DFT results

compound & symmetry & system & functional & remark & result \\
\hline
La2LuO6Sc & P-6m2, #187 & Ti_Lu, 1/4 substitution & r2SCAN & - & calculated width of the largest electronic gap close to E_F 2.807 eV; calculated E_LUMO − E_HOMO 0.567 eV \\
HfTa2N & P4/nmm & - & PET-OMAD-S (machine-learned potential) & without LO-TO splitting & top zone-centre optical mode 538 cm-1 \\